First-principles data

Zr2TcIr (space group Fm-3m) | DFT-r2SCAN | phonon-limited resistivity at 300 K 7.8 μΩ cm
SrSbH (space group P4/nmm, No. 129), element: Sb | DFT-PBEsol | field gradient Vzz at Sb -40.78 10²¹ V/m² | asymmetry η of the gradient at Sb 0.00 | quadrupole coupling of ¹²¹Sb 535.5 MHz | frequency of ¹²¹Sb's highest NQR line 160.6 MHz
Zr6CO2 (space group P-31m) | linear response in PBEsol | electron-phonon coupling λ 1.00
ThSbTe (space group Immm, No. 71) | r2SCAN+D4 | density 8.14 g/cm³ | energy above competing phases 52 meV/atom